DFT results

compound & space group & system & functional & e²qQ/h for ⁶⁹Ga [MHz] & N↑ − N↓ in the atom's Voronoi cell [electrons] \\
\hline
wurtzite gallium(III) nitride & P63mc & Mn_Ga–N_i center, charge -1, spin 2, about Cs symmetry, nucleus: Ga with 4 N at 1.89 to 1.96 Å, 3.21 Å from the atom with the most spin, mean of 2 alike & DD-PBE0 on HSE06 geometries & -14.1 & 0.008 \\
beta-gallia & C2/m & Al_Ga–Ti_Ga center, charge 0, spin 1/2, on the Ga site with 6 O at a mean 2.00 Å and the Ga site with 6 O at a mean 2.00 Å, about C1 symmetry, nucleus: Ga with 4 O at 1.83 to 1.86 Å, 3.46 Å from the atom with the most spin & r2SCAN on HSE06 geometries & 14.7 & 0.000 \\